α-quartz silica (P3₁21, no. 152), 5 GPa
functional: GW (G0W0@PBE)
computed energy band gap: 9.02 eV
expt.: SiO2 (quartz, P3121) at ambient pressure: band gap = 9.0 eV (approximate)